Calculated properties

compound & method & shortest distance across the interface [Å] & dipole-induced potential shift at the interface [eV] \\
\hline
cubic silver (111) on top of orthorhombic strontium carbonate (100) & r2SCAN+rVV10 & 2.60 & 0.741 \\
hexagonal titanium (0001) on top of tetragonal tantalum borate (110) & r2SCAN+rVV10 & 1.96 & -0.238 \\